Hf₀.₅Zr₀.₅O₂ in the tetragonal P42/nmc structure with La replacing 6.25% of the cations, charge-balanced by vacancies on 1.56% of the O sites, epitaxially strained to the (001) plane of the polar phase at -3% biaxial strain, in its own lowest-energy orientation, single Hf₁₅Zr₁₅La₂O₆₃ SQS by r²SCAN+rVV10 (remark: the tetragonal cell is distorted, and is tetragonal only on average) -> mean net Bader charge of La 2.14 e, mean net Bader charge of Hf 2.72 e, mean net Bader charge of Zr 2.69 e, mean net Bader charge of O -1.35 e